At the r2SCAN meta-GGA level, Li<sub>2</sub>O<sub>2</sub> (No. 187) (remark: signs depend on the cell's orientation) shows a second-harmonic coefficient (d22) of -1.34 pm/V.
At the r2SCAN meta-GGA level, Sr3GeS4 (Pmn21) (remark: signs depend on the cell's orientation) shows a second-harmonic coefficient (d33) of 13.8 pm/V, a second-harmonic coefficient (d31) of 5.67 pm/V and a second-harmonic coefficient (d32) of -0.50 pm/V.
At the r2SCAN meta-GGA level, LiBaB<sub>9</sub>O<sub>15</sub> (No. 161) (remark: signs depend on the cell's orientation) shows a second-harmonic coefficient (d31) of 0.04 pm/V, a second-harmonic coefficient (d33) of 0.01 pm/V and a second-harmonic coefficient (d22) of -0.01 pm/V.
At the r2SCAN meta-GGA level, CuBSeS (No. 9) (remark: signs depend on the cell's orientation) shows a second-harmonic coefficient (d31) of -11.1 pm/V, a second-harmonic coefficient (d32) of 10.0 pm/V, a second-harmonic coefficient (d13) of -5.96 pm/V, a second-harmonic coefficient (d12) of -3.34 pm/V, a second-harmonic coefficient (d33) of -1.70 pm/V and a second-harmonic coefficient (d11) of 0.60 pm/V.
At the r2SCAN meta-GGA level, lisiguangite (BiCuPtS<sub>3</sub>) (remark: signs depend on the cell's orientation) shows a second-harmonic coefficient (d14) of -113 pm/V.
According to r2SCAN meta-GGA, SrCaAuSb (No. 216) (remark: signs depend on the cell's orientation) has a second-harmonic coefficient (d14) of -101 pm/V.
According to r2SCAN meta-GGA, alpha-HgS (remark: signs depend on the cell's orientation) has a second-harmonic coefficient (d11) of -21.8 pm/V.
At the r2SCAN meta-GGA level, CaAu<sub>2</sub>F<sub>12</sub> (No. 5) (remark: signs depend on the cell's orientation) shows a second-harmonic coefficient (d22) of -0.14 pm/V, a second-harmonic coefficient (d16) of 0.09 pm/V, a second-harmonic coefficient (d23) of 0.07 pm/V and a second-harmonic coefficient (d14) of 0.04 pm/V.